First-principles data

At the LDA level, In2Al2N3Sb in R3m (remark: doubtful: it includes the strain energy of another functional's geometry) shows an E_f of -0.78 eV per atom.

At the HSE06 level, orthorhombic Co2Hf3Pt2Si5 in Pmm2, No. 25 shows a calculated bandgap energy of 0.00 eV.

At the r2SCAN level, hexagonal AuGeLa in P63/mmc, No. 194 shows an E_f of -0.99 eV per atom.

According to r2SCAN, monoclinic S8Sn2WZr in C2/m, No. 12 has a calculated density of 4.518 g/cm^3, a ⟨d_NN⟩ of 2.482 Å, a unit-cell parameter a of 12.68 Å, a cell length b of 7.438 Å, a c-axis lattice parameter of 7.156 Å and a conventional unit-cell parameter β of 123.1 degrees.

At the EAM (force field) level, tetragonal TaW5 in P4/mmm, No. 123 ((001) plane strained biaxially by -1%) shows a mean atomic volume of 16.0 Å³ per atom.

According to PBEsol, tetragonal CrNb5 in P4/mmm, No. 123 has a mean atomic volume of 16.4 Å³ per atom.

At the PBEsol level, Cs2OsCl2Br4 in I4/mmm shows a mean atomic volume of 31.6 Å³ per atom.

According to r2SCAN+rVV10, cubic IrRu3 in Pm-3m, No. 221 has a mean atomic volume of 13.7 Å³ per atom.

At the r2SCAN level, orthorhombic MoSiZr in Pnma, No. 62 shows a DOS near E_F (about ±0.4 eV) of 0.437 states/eV per atom.

According to r2SCAN, rhombohedral IrS12Y6 in R-3, No. 148 (remark: doubtful: the result may have an error that comes from the set-up or the analysis) has a mean first-shell distance ⟨R⟩ for the S site of 2.673 Å.

At the r2SCAN level, orthorhombic Al2B3In2N7 in Imm2, No. 44 (remark: doubtful: two programs disagree under PBEsol) shows a m_h* (harmonic average over directions) of 0.741 m_0.

At the LDA level, monoclinic Co6FePt7 in C2/m, No. 12 shows a net magnetic moment μ of 1.13 μB/atom.

At the AM05 level, tetragonal AgCo2Ti in P4/mmm, No. 123 shows a DOS near E_F (about ±0.2 eV) of 0.813 states/eV per atom, an average electron speed at the Fermi level of 1.978 10⁵ m/s, a spin polarization around the Fermi energy of -84.25 % and a maximum local spin moment of 0.562 μB.

At the PBEsol level, monoclinic Co2PdSn4 in C2/m, No. 12 ((100) plane strained biaxially by +0.8%) shows a DOS near E_F (about ±0.2 eV) of 0.664 states/eV per atom, a strain energy of 1.524 meV/atom and a ⟨σ_∥⟩ (tension positive) of 1.560 GPa.

At the AM05 level, orthorhombic Ge2TaVZr2 in Immm, No. 71 shows a DOS near E_F (about ±0.2 eV) of 0.505 states/eV per atom.

According to PET-OMat-S (machine-learned potential), rhombohedral NiPt2Ru3 in R3m, No. 160 has an elastic constant C11 of 183.4 GPa, an elastic constant C12 of 191.0 GPa, an elastic constant C13 of 146.7 GPa, an elastic constant C33 of 301.2 GPa and an elastic constant C44 of 65.32 GPa.

At the r2SCAN level, orthorhombic Mo2NbSi2V3 in Pmm2, No. 25 (under uniaxial strain of +0.5% in the [010] direction) shows a DOS near E_F (about ±0.2 eV) of 0.615 states/eV per atom, a strain energy of 0.414 meV/atom and a longitudinal stress in uniaxial tension (+) or compression (−) of 1.775 GPa.

At the r2SCANh level, In6P4AsSb in P3m1 (-3% biaxial strain in the (0001) plane) shows a calculated smallest direct gap of 0.284 eV.

According to GW (G₀W₀@PBE), trigonal GaN2Y in P3m1, No. 156 (lattice fixed to that of InGaN2) has a calculated smallest direct gap of 2.817 eV.

At the LDA level, tetragonal NiPt2W3 in P4/mmm, No. 123 shows an elastic constant C33 of 522.4 GPa, an elastic constant C44 of 206.9 GPa, a Voigt-Reuss-Hill Poisson ratio ν_VRH of 0.292, a polycrystalline P-wave velocity of 5.324 km s⁻¹, a v_t (polycrystal) of 2.884 km s⁻¹ and an elastic-constant Debye temperature T_D of 396.7 K.

At the optB88-vdW level, trigonal GeO8Si2Zr in P3, No. 143 shows a m_h* (harmonic average over directions) of 2.479 m_0.

According to WC, monoclinic Cs2Hg2Te3 in C2/m, No. 12 (remark: doubtful) has a m_h* (harmonic average over directions) of 0.336 m_0.

At the AK13 level, orthorhombic BaNiO2 in Cmcm, No. 63 ((100) plane strained biaxially by +2.4%) (remark: doubtful) shows a m_h* (harmonic average over directions) of 1.911 m_0.

According to HSE06, LiNbO3 in R3m has a calculated density of 3.994 g/cm^3, a ⟨d_NN⟩ of 1.880 Å, a unit-cell parameter a of 5.499 Å, a c-axis lattice parameter of 7.043 Å and a ⟨d_NN⟩ (Li site, 12-fold coordination) of 2.738 Å. When LiNbO3 (trigonal 3m, R3c) is measured, the density is 4.64 g/cm³ (single crystal).

At the PBEsol level, monoclinic CoIr5 in C2/m, No. 12 (120° spiral magnetic order) (remark: doubtful) shows a net magnetic moment μ of 0.00 μB/atom.

According to vdW-DF3-opt2, tetragonal CoGe2 in I4/mmm, No. 139 has a mean atomic volume of 13.8 Å³ per atom.

According to BEEF-vdW, NaHTe in P4/nmm (remark: doubtful: it relaxed to a cell whose proportions differ from the given one's by over 8%) has a bulk modulus B_0 of 5 GPa.

According to PET-OMat-S (machine-learned potential), trigonal AsB4P3 in P3m1, No. 156 has an E_f of -0.29 eV per atom.

At the PBEsol level, orthorhombic Ag3Al4Cu in Pmmm, No. 47 (remark: doubtful: two programs disagree under PBEsol) shows an index of refraction at 193 nm of 0.874.

At the r2SCAN level, AlYAg2 in Fm-3m shows a bulk modulus B_0 of 92 GPa.

According to PBEsol, orthorhombic BaO6PbSn2 in Pmm2, No. 25 ((010) plane strained biaxially by -4.5%) (remark: doubtful) has a m_h* (harmonic average over directions) of 0.924 m_0.

At the PBEsol level, a 2D sheet of SeSn (+3% in-plane biaxial strain) shows an electron affinity χ of 3.66 eV.